crystal  system  functional  remark  result
SiH4* on (CH3)3CN-precovered Mo(110), 2.9 (CH3)3CN nm⁻²  lateral cell area: 1.75 nm²  r2SCAN+rVV10//rev-vdW-DF2  the same calculation in rev-vdW-DF2 missed its lab check on clean surfaces; it may split as it lands  adsorbate binding energy (negative = attractive) -2.67 eV
germanium-I  vacancy–F complex (V_{Ge}–F_{i}), μ_tot(q = +1) = 0 μB, μ_tot(q = 0) = 1 μB  DFT (r2SCAN)  one charge would lose its carrier to a band; other motions may carry the capture; such barriers missed their lab check, and real ones can be far lower  Marcus barrier for electron capture in charge state +1 0.79 eV
As vacancy close to the interface between Al2O3 and the cation-terminated (001) surface of In0.5Ga0.5As  Al2O3 on the lower cation-terminated (001) side of In0.5Ga0.5As, interface 2, site 7.9 Å into the In0.5Ga0.5As with a coordination shell of 2 Ga and 2 In  DFT (r2SCAN)  one site in one model; includes a wider rearrangement of the stack; the same calculation in HSE06 missed its lab check  effective correlation energy U_eff at charge state -1 0.40 eV
polar o-phase (Pca21) HfO2 (001) film with 6 layers of metal ions and vacuum on both sides  polarized along c, with F⁻ adsorbates on the positive surface and fluorine substituted for oxygen on the negative, each at a coverage of 1 per 26 Å²  r2SCAN+rVV10  not checked against measurements  average Bader charge on the cations of cation plane 1, counting from the surface with positive polarization charge 2.63 e; average Bader charge on the cations of cation plane 2, counting from the surface with positive polarization charge 2.66 e; average Bader charge on the cations of cation plane 3, counting from the surface with positive polarization charge 2.66 e; average Bader charge on the cations of cation plane 4, counting from the surface with positive polarization charge 2.66 e; average Bader charge on the cations of cation plane 5, counting from the surface with positive polarization charge 2.66 e; average Bader charge on the cations of cation plane 6, counting from the surface with positive polarization charge 2.64 e